Computed values

* N diffusion along the coincidence interface of Mo(110) with N-terminated WC-type TaN(0001), coincidence-site match of 15:14 surface cells, θ = 0.4°, TaN strain 1.4%, -0.7%: PBEsol (remark: the same calculation in r2SCAN missed its lab check; an idealized interface) activation enthalpy of diffusion in the [-111] direction, including any defect formation enthalpy 2.35 eV, activation enthalpy of diffusion in the [1-12] direction, including any defect formation enthalpy 2.35 eV, activation energy in the easiest direction minus the bulk value 1.56 eV, activation energy in the easiest direction minus the bulk value, plus the segregation energy -0.47 eV
* In-Ga-Zn oxide (amorphous, 1:1:2 metal atomic ratio), In atom (bonded to 5 O and 1 H; to 5 O without the defect; 2.18 Å from the defect) at interstitial H (charge -1; as H on metal; nearest metals Ga at 1.7 Å, Zn at 2.2 Å, In at 2.2 Å, Zn at 2.8 Å and In at 3.1 Å): HSE06 on r2SCAN geometries (remark: such values missed their lab check, which had only other elements; a learned potential made the glass; usually not the lowest form at this charge) ¹¹⁵In nuclear quadrupole coupling constant (C_Q) -187 MHz
* gas-phase ligand exchange ZnCl2 + Al(N(CH3)2)3 → Zn(N(CH3)2)Cl + Al(N(CH3)2)2Cl: collision-limit rate theory on PW6B95-D3(BJ)//ωB97X-D3(BJ) (remark: not checked against measurements; no saddle was found, and the real rate may be far lower; the pair may be trapped as a complex) log10 of an upper bound on the high-pressure-limit rate coefficient in cm³ molecule⁻¹ s⁻¹ at 100 °C -12.4, log10 of an upper bound on the high-pressure-limit rate coefficient in cm³ molecule⁻¹ s⁻¹ at 200 °C -11.3, log10 of an upper bound on the high-pressure-limit rate coefficient in cm³ molecule⁻¹ s⁻¹ at 300 °C -10.7, log10 of an upper bound on the high-pressure-limit rate coefficient in cm³ molecule⁻¹ s⁻¹ at 400 °C -10.3
* surface dissociation step CH3CC* + * → CH2CC* + H* on Co/Si-terminated CoSi2(110): harmonic transition-state theory on optB88-vdW//rev-vdW-DF2 (remark: the same calculation in rev-vdW-DF2 missed its lab check on barriers) log10 k_f(200 °C) in s⁻¹ -0.4, log10 k_f(300 °C) in s⁻¹ 1.8, log10 k_f(400 °C) in s⁻¹ 3.3, log10 of the reverse rate constant in s⁻¹ at 300 °C, per site at unit coverages 4.4
* amorphous In2O3, In atom (bonded to 6 O; 3.69 Å from the defect) at an O vacancy holding one H (charge +1; as H on metal; the missing O was bonded to 3 In; nearest metals In at 2.1 Å, In at 2.2 Å, In at 2.3 Å, In at 3.1 Å and In at 3.2 Å): LAK on r2SCAN geometries (remark: such values missed their lab check, which had only other elements; a learned potential made the glass) ¹¹⁵In nuclear quadrupole coupling constant (C_Q) -152 MHz
* bare tetragonal SrTiO3(001), SrO-ended, ordered monolayer of the sulfonic acid C12H26O3S (R-SO3H → RSO3* + H*, R = dodecyl, H* on a surface anion): BEEF-vdW on rev-vdW-DF2 geometries (remark: not checked against measurements; a small difference, which magnifies errors) reaction energy per additional molecule as coverage goes from 2.20 to 3.30 nm⁻² (negative if favourable) -3.1 eV, reaction energy per additional molecule as coverage goes from 3.30 to 4.95 nm⁻² (negative if favourable) -1.9 eV
* single Co adatom on Ir-substituted Mo(110) (Ir in 1/4 of the top layer): transition-state theory on PBEsol with r2SCAN+rVV10's prefactor (remark: not checked against measurements; the added element's arrangement is assumed) single-path hopping rate in the most favorable direction at 25 °C 18 s⁻¹, single-path hopping rate in the most favorable direction at 100 °C 3600 s⁻¹, single-path hopping rate in the most favorable direction at 250 °C 1.5e+06 s⁻¹, single-path hopping rate in the most favorable direction at 400 °C 4.4e+07 s⁻¹
* c-BN, boron vacancy defect paired with a sulfur atom occupying a nitrogen lattice site, charge -1, spin 1/2, about C3v symmetry, nucleus: N with 4 B at 1.55 to 1.60 Å, 4.81 Å from the atom with the most spin, mean of 3 alike: HSE06 ¹⁴N principal hyperfine coupling constant (smallest in magnitude) 2.60 MHz, intermediate-magnitude principal value of the ¹⁴N hyperfine tensor 2.62 MHz, largest-magnitude principal value of the ¹⁴N hyperfine tensor 5.00 MHz, core-polarization contribution to the ¹⁴N isotropic hyperfine coupling constant -0.67 MHz
* single Al adatom at a square-microfacet (A-type) step on the Ni(111) surface: transition-state theory on RPBE (remark: the same calculation in r2SCAN+rVV10 missed its lab check on barriers; the prefactor is assumed, and may be tenfold off) step-edge exchange rate per path for adatom descent at 25 °C 1e+07 s⁻¹, step-edge exchange rate per path for adatom descent at 100 °C 1.3e+08 s⁻¹, step-edge exchange rate per path for adatom descent at 250 °C 2.3e+09 s⁻¹, step-edge exchange rate per path for adatom descent at 400 °C 1.1e+10 s⁻¹
* HfO2 (Pca21), scandium atom occupying a hafnium lattice site paired with a nitrogen atom occupying an oxygen lattice site, charge +3, spin 1/2, on the O site with 3 Hf at a mean 2.10 Å, about C1 symmetry, nucleus: N with 2 O at 1.34 to 1.35 Å, 1 Sc at 2.29 Å and 1 Hf at 2.30 Å, part of the defect and with the most spin: HSE06 (remark: the electron may be partly the host's own) ¹⁴N principal hyperfine coupling constant (smallest in magnitude) -1.51 MHz, intermediate-magnitude principal value of the ¹⁴N hyperfine tensor -2.95 MHz, largest-magnitude principal value of the ¹⁴N hyperfine tensor 103 MHz, core-polarization contribution to the ¹⁴N isotropic hyperfine coupling constant -34.6 MHz
* three-N-backbonded Si dangling bond plus SH near the interface between Si3N4 and the polar faces of GaN, a-Si3N4/GaN(000-1) N-face, interface 2, 5.1 Å into the a-Si3N4: r2SCAN (remark: one site in one model; the site was built around H, so may be tight; a lower structure may be missing; the passivant also bonds to other atoms; its rebonding leaves an atom further out short of a bond; its depth differs with its charge; not checked against measurements) passivation reaction energy (negative if exothermic) exchanging atoms with orthorhombic S8 and H2 molecules (Fermi level at mid-gap of GaN) -1.11 eV, passivation energy E_pass (H2S in, 1/2 H2 out, negative = exothermic) at midgap Fermi level of GaN -0.83 eV
* wurtzite AlN (P63mc), zirconium atom occupying an aluminum lattice site paired with a carbon atom occupying a nitrogen lattice site, most stable configuration of each charge state: DD-r2SCAN (remark: not checked against measurements) lowest principal elastic dipole moment at charge -1 and E_F = E_v (positive sign: defect expands the lattice) 4.4 eV, middle of the three eigenvalues of the elastic dipole P, charge state q = -1, Fermi level pinned at the VBM, P > 0 for expansion 24.9 eV, highest principal component of the elastic dipole tensor, P_max (charge state -1, Fermi level at the valence band maximum, positive for expansion of the host) 28.8 eV